Crystal; Case; Functional; dNN(Bi–Cd) at q = 0 [Å]; Δr(Bi) from the lattice site, q = 0 [Å]; dNN(Bi–Cd) at q = -1 [Å]; Δr(Bi) from the lattice site, q = -1 [Å]
wurtzite CdSe; Bi substituting for Se; DD-RSH-CAM; 2.80; 0.07; 2.75; 0.02